Computed values

1. rhombohedral intermetallic Ba₂NiHg (space group R3m, rhombohedral): hybrid DFT (HSE06) N(E) within ~0.2 eV of EF 0.665 states/eV per atom, Fermi-surface average of vF 3.660 10⁵ m/s
2. TiAu4 (space group I4/mmm): vdW-DF-cx (remark: doubtful: it relaxed to a cell whose proportions differ from the given one's by over 8%) N(E) within ~0.2 eV of EF 0.453 states/eV per atom
3. rhombohedral intermetallic Rh₅Pb (space group R32, rhombohedral): DFT (PBEsol) N(E) within ~0.2 eV of EF 1.678 states/eV per atom, isotropic shear modulus μ (Hill approximation) 65.74 GPa, Young's modulus (Voigt–Reuss–Hill average) 180.4 GPa, C11 337.1 GPa, C12 183.9 GPa, C13 173.9 GPa
4. tetragonal intermetallic NbNi₆Sn (space group P4/mmm, tetragonal): BEEF-vdW N(E) within ~0.2 eV of EF 0.655 states/eV per atom
5. trigonal Ge₅Si₂C (space group P3m1, trigonal): GFN1-xTB (tight binding) N(E) within ~0.2 eV of EF 0.175 states/eV per atom
6. rhombohedral tin germanide (SnGe₉) (space group R3m, rhombohedral): hybrid DFT (HSE06) N(E) within ~0.2 eV of EF 0.011 states/eV per atom
7. monoclinic intermetallic AgCu₂Al₂ (space group Cm, monoclinic): DFT (r2SCAN) N(E) within ~0.2 eV of EF 0.169 states/eV per atom, direction-averaged ωp 6.475 eV, directionally averaged resistivity–mean free path product 14.13 10⁻¹⁶ Ω m²
8. LaTiP2 (space group R-3m), on the lattice of LaScP2: LAK N(E) within ~0.2 eV of EF 0.673 states/eV per atom, Fermi-surface average of vF 3.401 10⁵ m/s
9. tetragonal intermetallic HfZr₂Cu (space group P4/mmm, tetragonal), +0.8% biaxial strain parallel to (001): sX-LDA N(E) within ~0.2 eV of EF 0.791 states/eV per atom, Fermi-surface average of vF 3.254 10⁵ m/s
10. HfSn2Se5Te (space group Cm), on the lattice of HfPt2Se5Te: rVV10 N(E) within ~0.2 eV of EF 0.233 states/eV per atom
11. orthorhombic intermetallic PtAu (space group Pmmn, orthorhombic): HISS N(E) within ~0.2 eV of EF 0.565 states/eV per atom, Fermi-surface average of vF 5.815 10⁵ m/s
12. monoclinic intermetallic VTa₂Nb₂ (space group C2/m, monoclinic): r2SCAN+SOC N(E) within ~0.2 eV of EF 1.433 states/eV per atom